Calculated properties

At the TASK level, an O vacancy near the interface of amorphous ZrO2 on amorphous Al2O3 (0.3 Å into the amorphous Al2O3 from interface 2, at a site bonded to 1 Al + 2 Zr) (remark: one site in one model; shallow levels aren't counted; the defect moves or rebonds away from this site; a lower structure may be missing) shows a q(EF = E_VBM), a-ZrO2 of 2 e and a q at EF = E_CBM of amorphous ZrO2 of 0.00 e.